First-principles data

Calculations on CaCrB3O7 [Cmme] with r2SCAN+U yield a magnetization of 0.33 T.
Calculations on Cs₃K₂AgCl₆ [C2/m, #12] with r2SCAN yield a r²SCAN bandgap excluding SOC of 3.81 eV.
With HSE06, we obtain for C₅H₁₅Cl₂NPW [P-1, #2] a theoretical band gap E_g of 3.2 eV.
With HSE06, we obtain for MgAl₁₀O₁₆ [R3m, #160] a theoretical band gap E_g of 6.6 eV.
With HSE06, we obtain for Al2P2Se6 [R3] a theoretical minimum direct band gap of 1.67 eV and a theoretical E_g^SOC of 1.08 eV.
With r2SCAN, we obtain for Zr₂FeGe [P2₁/m, #11] a ΔE_f of -0.5 eV/atom.
With r2SCAN, we obtain for BaMg₉In₃ [C2/m, #12] an electric field gradient V_zz at Ba of -2.64 ×10²¹ V/m², an electric field gradient asymmetry η at the barium nucleus of 0.04, a magnitude of C_Q(Ba) of 15.1 MHz and a max. NQR freq. (Ba) of 7.55 MHz.
Calculations on Na₂LaAtO₆ [R-3, #148] with r2SCAN shifted to the HSE06 gap yield an ordinary-ray index of refraction at a wavelength of 589 nm of 2.03 and a refractive index n_c at 589 nm of 2.02.
Calculations on Li2UTiS4 [P2/m] with HSE06 yield a theoretical band gap E_g of 0.9 eV.
Calculations on Pa3NpN7 [Cmcm] with r2SCAN yield a c-axis hole effective mass of 10 m0.
Calculations on MgCrPuO₆ [P2₁/c, #14] with HSE06 yield a theoretical band gap E_g of 2.5 eV.
Calculations on MgRuB₄ [Pbam, #55] with r2SCAN yield an average Mg Bader charge of 1.72 e, an average Ru Bader charge of 0.06 e and an average B Bader charge of -0.44 e.
With r2SCAN shifted to the HSE06 gap, we obtain for CsPbNpO₆ [Imma, #74] an index of refraction for a-polarized light (589 nm) of 2.37, a refractive index n_b at 589 nm of 2.29 and a refractive index n_c at 589 nm of 2.27.
Calculations on ordered ScMg₀.₅Zn₁.₅ [P-3m1, #164] with r2SCAN yield an absorption cross section per particle volume (C_abs/V) for a small sphere immersed in water, 400 to 700 nm of 17 μm²/μm³ and an absorption cross section per particle volume (C_abs/V) for a small sphere immersed in water, 700 to 1350 nm of 7.1 μm²/μm³.
With r2SCAN, we obtain for Ca₂PdCu₃P₄ [P-4m2, #115] a theoretical band gap E_g of 0.0 eV.
Calculations on Ba₂CeNiO₅ [Cmc2₁, #36] with r2SCAN+U shifted to the HSE06 gap yield a static refractive index n(0) of 2.02, an optical permittivity ε_opt of 4.08, a refractive index at a wavelength of 589 nm of 2.08, an optical anisotropy Δn in the long-wavelength limit of 0.133, a birefringence at a wavelength of 589 nm of 0.153 and an Abbe number V_d of 22.